Computed values

Crystal & Symmetry & Method & Remark & Log moment slope with log volume & Hydrostatic bulk modulus [GPa] \\
\hline
tetragonal LaScSn & I4/mmm, #139 & r²SCAN & - & -0.06 & 59.0 \\
orthorhombic V₃Rh₅ & Amm2, #38 & r²SCAN & - & 2.16 & 253 \\
tetragonal Ba₄ZnGa & P4/mmm, #123 & r2SCAN+rVV10 & - & 1.62 & 15.5 \\
tetragonal CoNiGa₂ & P4/mmm, #123 & r²SCAN & - & 1.32 & 175 \\
tetragonal Cr₅GeB₂ & I4/mcm, #140 & r²SCAN & - & 2.35 & 149 \\
monoclinic Nd₂MgRuO₆ & P2₁/c, #14 & r²SCAN & 4f moments left out & 0.08 & 165 \\
orthorhombic Sc₆CoRh₅ & Cmmm, #65 & r²SCAN & - & 2.04 & 141 \\
monoclinic Ba₄PdCu & P2/m, #10 & r2SCAN+rVV10 & - & -1.02 & 12.0 \\